Computed values

r²SCAN ΔSCF run on amorphous InGaZnO_x (In/Ga/Zn molar ratio 1/3/2), In atom (neighbours O at 2.01, 2.04, 2.06 and 2.12 Å; nearest metal Ga at 3.21 Å), sample 1, generated by quenching, no defect introduced (remark: not checked against measurements; a learned potential made the glass) finished: core-level In 3d binding-energy shift (relative to its element's mean in the defect-free film) = 0.05 eV
a collision-limit estimate on ωB97M-V//PBE0-D3(BJ) run on gas-phase reaction CF2 → CF + F (remark: not checked against measurements) finished: log10 of an upper bound on the high-pressure rate constant in s⁻¹ (200 °C) = -40.7, log10 of an upper bound on the high-pressure rate constant in s⁻¹ (300 °C) = -30.6, log10 of an upper bound on the high-pressure rate constant in s⁻¹ (400 °C) = -23.5
r²SCAN molecular dynamics run on HfO2, recoil event initiated on the oxygen sublattice, monoclinic baddeleyite structure, axes a < b < c, β = 99°, bonded to 3 Hf, 192-atom cell at 0 K, kicked about 3° off the line of one of its bonds, towards that neighbour, 3° from pointing at a bonded neighbour, 68° from the c axis, on a line that passes 0.1 Å from the Hf atom 2.0 Å ahead, one trajectory after a recoil of 35.7 eV (remark: the pseudopotentials are a few % off in the closest collision) finished: distance of the struck atom from its site (at 27.55 fs) = 1.82 Å, distance of the struck atom from its site (at 42.14 fs) = 2.32 Å, distance of the struck atom from its site (at 62.55 fs) = 2.40 Å, distance of the struck atom from its site (at 94.24 fs) = 1.89 Å, distance of the struck atom from its site (at 139.67 fs) = 1.55 Å, distance of the struck atom from its site (at 210.29 fs) = 1.47 Å
binary-encounter-Bethe (BEB) theory on Hartree-Fock orbitals with an ωB97M-V threshold run on gaseous SnOF2, name: difluorooxotin (remark: not checked against measurements) finished: electron-impact ionization rate coefficient (Maxwellian electrons, kT = 2 eV) = 6.1e-17 m³/s, electron-impact ionization rate coefficient (Maxwellian electrons, kT = 3 eV) = 6.3e-16 m³/s, electron-impact ionization rate coefficient (Maxwellian electrons, kT = 5 eV) = 5.1e-15 m³/s, electron-impact ionization rate coefficient (Maxwellian electrons, kT = 10 eV) = 3.3e-14 m³/s
r²SCAN+rVV10 run on F-terminated Si(111) with one F per top-layer Si atom, etch step ClF3(g) → ClF (near the surface, with no covalent bond to it) + 2 F (together on the site's own Si), with the surface's Si-Si (the named bond) parted (the first reaction of ClF3 near the Si-Si back bond of (*Si)3SiF), 1.15 nm² surface cell (remark: this method missed its lab check on barriers; a structure isn't fully relaxed; another bond may react more easily) finished: activation barrier (from the adsorbed state) = 0.22 eV, transition-state energy (relative to the separated reactants) = -0.09 eV, reverse barrier = 4.06 eV, overall barrier (largest rise from any state to a later one) = 0.22 eV
HSE06 ΔSCF on r²SCAN geometries run on CaF2 (space group Fm-3m), interstitial F, charge -1, atom: F with 8 F at 2.50 to 2.51 Å and 6 Ca at 2.59 Å, part of the defect (remark: such values missed their lab check, which had only other elements) finished: core-level F 1s binding-energy shift (relative to the perfect crystal) = -2.29 eV
r²SCAN on r²SCAN+rVV10 geometries run on B substituting for Al paired with O substituting for N at the 180° domain wall on (11-20) in wurtzite AlN, armchair-type inversion boundary, defect complex of charge +1 at fractional coordinates (0.333, 0.667, 0) and (-0.333, 0.333, 0) of the nonpolar parent phase, one per 107 Å² of wall (remark: not checked against measurements; uncorrected for its images' field, which can attract the wall) finished: binding energy to the wall (positive if they attract) = 0.458 eV, size of its energy difference between the two domains = 0.000 eV
r²SCAN+rVV10 run on ScF3 (100) facet at its site of sixfold coordination, reaction Sc* + 3 F* + CH4(g) → Sc vacancy + ScF2(CH3)(g) + HF(g) at a top Sc atom (originally bonded to 6 F), 1.62 nm² surface cell (remark: this method missed its lab check on which materials etch; includes a rearrangement of the surface; the vacancy's form may be peculiar to r2SCAN+rVV10) finished: overall reaction energy per atom removed = 7.23 eV
optB88-vdW//rev-vdW-DF2 run on O-adatom-covered β-Mo2N(001) (Mo/N-terminated), surface cell area 1.08 nm² (remark: not checked against measurements) finished: mean formation energy per adsorbate (0.9 per nm², against O2(g)) = -3.38 eV, mean formation energy per adsorbate (3.7 per nm², against O2(g)) = -3.26 eV, mean formation energy per adsorbate (5.6 per nm², against O2(g)) = -3.26 eV, mean formation energy per adsorbate (7.4 per nm², against O2(g)) = -3.16 eV, mean formation energy per adsorbate (9.3 per nm², against O2(g)) = -3.13 eV, mean formation energy per adsorbate (11.1 per nm², against O2(g)) = -3.03 eV
HSE06 ΔSCF on r²SCAN geometries run on In-Zn-O in the amorphous phase (In:Zn at. ratio 1:2), O atom (of those within 4 Å) whose 1s level changes most at an O vacancy (charge 0) (remark: not checked against measurements; a learned potential made the glass; some sites may ionize in a larger cell; some sites aren't minima in HSE06; some sites include a lasting rearrangement of the glass) finished: core-level O 1s binding-energy shift (relative to its element's mean in the defect-free film, mean over 8 sites) = -0.14 eV, core-level O 1s binding-energy shift (relative to its element's mean in the defect-free film, lowest of 8 sites) = -0.74 eV, core-level O 1s binding-energy shift (relative to its element's mean in the defect-free film, highest of 8 sites) = 0.59 eV, scatter (1σ) of the core-level O 1s binding-energy shift (over 8 sites) = 0.41 eV
rev-vdW-DF2 run on Al(CH3)2 adsorbed on Al/Ir-terminated IrAl(110) finished: shortest bond from adsorbate Al to surface Ir = 2.39 Å, shortest bond from adsorbate Al to surface Al = 2.94 Å, shortest bond from adsorbate C to surface Ir = 2.23 Å, longest Al-C bond length within the adsorbate = 2.49 Å, C-H bond length within the adsorbate = 1.10 Å
optB88-vdW//rev-vdW-DF2 run on SiFN(CH3)2 adsorbed on Si-terminated tetragonal WSi2(112) (remark: the same calculation in rev-vdW-DF2 missed its lab check) finished: formation energy (against CH4(g), NH3(g), SiH4(g), HF(g) and H2(g)) = -0.78 eV